First-principles data

With HSE06 hybrid DFT, we obtain for near-interfacial V_O defect containing 2 added H atoms, a-Al₂O₃ on a-SiO₂ (d_int = 0.5 Å (in a-SiO₂, from interface #1)) (remark: one site in one model; the passivant doesn't stay bonded at the defect; includes a wider rearrangement of the stack; an unsure charge correction; this method missed its lab check) a transition level above valence band of amorphous Al2O3 (+4/+2) of 1.80 eV.